First-principles data

Crystal  System  Theory  Remark  Result
gaseous IrF5  name: iridium pentafluoride  binary-encounter-Bethe (BEB) theory on G0W0 levels//ωB97X-D3(BJ)  not checked against measurements  total electron-impact ionization cross section at 15 eV 0.192 Å²; total electron-impact ionization cross section at 20 eV 1.60 Å²; total electron-impact ionization cross section at 30 eV 4.93 Å²; total electron-impact ionization cross section at 50 eV 8.48 Å²; total electron-impact ionization cross section at 70 eV 9.99 Å²; total electron-impact ionization cross section at 100 eV 10.7 Å²
gaseous PO2(OH)  name: hydroxodioxophosphorus  binary-encounter-Bethe (BEB) theory on Hartree-Fock orbitals with an ωB97M-V threshold  not checked against measurements  total electron-impact ionization cross section at 15 eV 0.165 Å²; total electron-impact ionization cross section at 20 eV 1.10 Å²
gaseous CH3CF2CH3  name: 2,2-difluoropropane  binary-encounter-Bethe (BEB) theory on G0W0 levels//ωB97X-D3(BJ)  not checked against measurements  total electron-impact ionization cross section at 15 eV 0.258 Å²; total electron-impact ionization cross section at 20 eV 1.95 Å²; total electron-impact ionization cross section at 30 eV 5.15 Å²; total electron-impact ionization cross section at 50 eV 8.36 Å²; total electron-impact ionization cross section at 70 eV 9.46 Å²; total electron-impact ionization cross section at 100 eV 9.73 Å²